DFT results

Calculations on those unreacted Si-H bonds that were held in place (6 per cell) around the step SnCl4(g) → SnCl3* + Cl* (at two bonded surface atoms (bare Si and bare Si)) on (110)-oriented silicon with hydrogen surface termination outside the reaction site (1.3 nm² cell) with finite-field PBEsol (remark: not checked against measurements; the product may have lower forms; each bond is taken as a local mode) yield a total infrared stretching intensity after the reaction step, polarised perpendicular to the surface of 16 km/mol.